MgCd₂Sc₆In₃ [C2/m] was studied in LDA (remark: doubtful: it includes the strain energy of another functional's geometry), where its mixing energy relative to MgSc₂In and CdSc₂In in the P4/mmm structure equals 0.551 meV/atom.